Calculated properties

carbon substituting for oxygen near the interface of amorphous HfO₂ on amorphous InGa₃Zn₂O₈, depth in a-InGa₃Zn₂O₈ = 6.8 Å, relative to interface 2 / TASK (remark: one site in one model; a metastable level in HSE06; the glass itself may hold the carrier; the defect moves or rebonds away from this site; includes a wider rearrangement of the stack; an unsure charge correction; its depth differs with its charge; the same calculation in HSE06 missed its lab check) / transition level above valence band of amorphous InGa3Zn2O8 (+6/+4): 2.39 eV
interstitial oxygen near the interface between amorphous Al₂O₃ and the underlying amorphous InGa₃Zn₂O₈, 1.9 Å into the amorphous InGa3Zn2O8 from interface 1, bonded to 2 Ga + 1 Zn at charge +1, bonded to 1 Ga + 1 In + 1 Zn at charge -2 / HISS (remark: one site in one model; a metastable level in HSE06; includes a wider rearrangement of the stack; the defect moves or rebonds away from this site; not converged with the cell's size; its depth differs with its charge; the same calculation in HSE06 missed its lab check) / transition level above valence band of amorphous InGa3Zn2O8 (-1/-2): 1.36 eV